Simulation summary

Crystal  Symmetry  Theory  Formation energy from the elements [eV atom⁻¹]
NbIr  P21/m, #11  DFT (PBEsol)  -0.52